silicon vacancy near the interface between SiO2 and Si0.75Ge0.25(001) strained to the Si lattice, 0.9 Å deep on the Si0.75Ge0.25 side of interface 1, 2 O + 2 Si nearest neighbours, EF = E_VBM(Si0.75Ge0.25), referenced to elemental Si by HISS (remark: one site in one model; includes a wider rearrangement of the stack; its rebonding leaves an atom further out short of a bond; not checked against measurements) => ΔHf (q = -2) 4.06 eV
SiHCl2* on Si-terminated PtSi(011) (b < a < c) at a preadsorbed Si coverage of 15.8 nm⁻², in-plane cell area 1.58 nm² by optB88-vdW//rev-vdW-DF2 (remark: the same calculation in rev-vdW-DF2 missed its lab check on clean surfaces; the surface itself rearranges; the layer rearranges into a higher form than its reference, and a lower one may exist; the search may have missed a lower arrangement of the layer) => E_form (ref. HCl(g), SiH4(g), H2(g)) -2.64 eV, change in adsorbate binding energy from the clean surface (positive = weakened, negative = strengthened) 0.08 eV
missing C atom near the SiO2/4H-SiC(1-100) interface, 0.2 Å into the 4H-SiC from interface 2, at a site bonded to 1 O + 3 Si, Fermi level at the VBM of 4H-SiC, against graphite by HISS (remark: one site in one model; the defect moves or rebonds away from this site; includes a wider rearrangement of the stack; not checked against measurements) => ΔHf (q = +1) -2.74 eV, ΔHf (q = 0) -2.29 eV, ΔHf (q = -1) 2.23 eV, ΔHf (q = -2) 6.31 eV
an N vacancy near the interface of Si3N4 on GaN(1-100), 2.5 Å into the amorphous Si3N4 from interface 2, at a site bonded to 3 Si, Fermi level at the VBM of GaN, against N2 molecules by HISS (remark: one site in one model; not checked against measurements) => ΔHf (q = +2) -1.68 eV, ΔHf (q = +1) -0.62 eV, ΔHf (q = 0) 2.88 eV, ΔHf (q = -1) 7.07 eV
SiH3SiHSiH3 adsorbed on Si-terminated C54-TiSi2(111) precovered with 3.9 (Cp) per nm², 1.82 nm² cell by RPBE//rev-vdW-DF2 (remark: the same calculation in rev-vdW-DF2 missed its lab check on clean surfaces; the layer rearranges into a higher form than its reference, and a lower one may exist; the layer has a lower arrangement that the search missed) => E_form using SiH4 gas and H2 gas as references 2.38 eV
extra Ga atom at an interstitial site near the amorphous HfO2/amorphous In3GaZn2O8 interface, 2.6 Å into the amorphous In3GaZn2O8 from interface 2, bonded to 4 O at charge +3, Fermi level at the VBM of amorphous In3GaZn2O8, against α-Ga by HSE06 (remark: one site in one model; includes a wider rearrangement of the stack; a hybrid's energy for a metal is a doubtful reference; not checked against measurements) => ΔHf (q = +3) -7.57 eV
AlH(EtCp) adsorbed on Al-terminated NiAl(100) by optB88-vdW//rev-vdW-DF2 (remark: the same calculation in rev-vdW-DF2 missed its lab check; an adsorbate's ring lies on the surface, and has nearly left its metal; some starts fell apart, so it may be short-lived) => E_form (ref. Al(s), CH4(g), H2(g)) 4.46 eV
interstitial H in the GeO2/Ge(110) interface region, 5.6 Å into the amorphous GeO2 from interface 2, bonded to 1 O at charge +1, bonded to 1 O at charge -1, Fermi level at the VBM of Ge, against H2 molecules by HISS (remark: one site in one model; its rebonding leaves an atom further out short of a bond; the H stays a proton, with its electrons on the stack's own atoms; not checked against measurements) => ΔHf (q = 0) 0.91 eV, ΔHf (q = -1) 1.51 eV